Simulation summary

| Formula | System | Functional | Remark | d(F–Sn) of the new bond in the product [Å] | d(S–O) of the new bond in the product [Å] |
|---|---|---|---|---|---|
| bare r-SnO₂(110) (r = rutile) | ligand transfer O* + SF4 → O-SF3* + F*, which hands F to a top Sn atom (originally bonded to 5 O), 1.29 nm² cell | r2SCAN+rVV10 | sensitive to the slab's thickness | 1.95 | 1.86 |